Computed values

LAK on r2SCAN geometries predicts that an O atom (bonded to 1 In and 2 Ga; 2.00 Å from the defect) at interstitial H (charge +1; as a hydroxyl; nearest metals In at 2.8 Å, In at 2.8 Å, Ga at 2.8 Å, In at 2.9 Å and Ga at 2.9 Å) in amorphous InGaZnO4 with a low mass density of 4.75 g cm⁻³ (remark: such values missed their lab check; a learned potential made the glass) has a ¹⁷O C_Q of 5.07 MHz.